DFT results

[DFT (PBEsol)] Mn substituting for Ru at the Σ3 (112)[1-10] symmetric tilt grain boundary in CsCl-type RuAl, one solute atom per 0.87 nm² (remark: not checked against measurements): energy change on moving the solute from a substitutional site in bulk RuAl to the most stable segregation site = -0.30 eV